When InHf3O (space group Cmcm, orthorhombic) (+3% (001) biaxial strain) is calculated with DFT (r2SCAN), the longest In–neighbour distance in the first coordination sphere is 3.361 Å and the strain perpendicular to the (001) plane is -3.202 %.
When Cu4Zn3 (space group Immm) (at 7.5 GPa) is calculated with PET-OMAD-S (machine-learned potential), the mean atomic volume is 11.5 Å³ per atom.
When CdNbI4 (space group C2/m, monoclinic) is calculated with r²SCAN+D3(BJ), the minimum distance from Cd to its nearest neighbors is 3.035 Å and the longest Cd–neighbour distance in the first coordination sphere is 3.070 Å.
We ran HSE06+BSE on argyrodite Li6PO5Cl and found that its electron–hole binding energy of the lowest direct excitonic state is 1.238 eV, its photon energy of the first optically allowed exciton resonance is 6.087 eV and its refractive index n at 589 nm with electron-hole interaction is 1.709.
We ran DFT (LDA) on TiZrPb2O6 (space group Pmm2, orthorhombic) (-0.75% (001) biaxial strain) and found that its theoretical smallest direct gap is 2.240 eV.
We ran r²SCAN+rVV10 on La5Si2O12 (space group C2/m, monoclinic) and found that its mean atomic volume is 14.2 Å³ per atom.
We ran EAM (force field) on AlCu (space group Pm-3m, cubic) and found that its ΔE relative to Cmcm is -10.66 meV/atom.
We ran hybrid DFT (HSE06) on RbMnSe2 (space group I-4m2) (remark: doubtful: it includes the strain energy of another functional's geometry) and found that its ΔH_f is -0.85 eV per atom.
We ran DFT (r2SCAN) on CoIrRu4 (space group P3m1, trigonal) and found that its average DOS within approximately ±0.2 eV of the Fermi level is 0.854 states/eV per atom, its spin polarisation of the electronic states near the Fermi level is 0.87 % and its highest spin magnetic moment among all atomic sites is 1.831 Bohr magnetons.
When Ni2CuSrF8 (space group Cmmm, orthorhombic) is calculated with MACE-MPA-0 (machine-learned potential), the B_0 is 64 GPa.
When FrTlMnF5 (space group Pmmm) is calculated with DFT (r2SCAN), the directionally averaged hole effective mass (harmonic mean) is 2.691 m0, the Voigt–Reuss–Hill shear modulus is 11.93 GPa, the Hill-averaged Young's modulus is 31.00 GPa, the highest spin magnetic moment among all atomic sites is 3.410 Bohr magnetons, the Poisson's ratio ν_H in the Hill approximation is 0.299 and the polycrystalline longitudinal elastic wave velocity v_l is 2.681 km/s.
When Al3HgIr4 (space group P4/mmm, tetragonal) is calculated with MACE-MPA-0 (machine-learned potential) (remark: doubtful: it relaxed to a cell whose proportions differ from the given one's by over 8%), the B_0 is 246 GPa.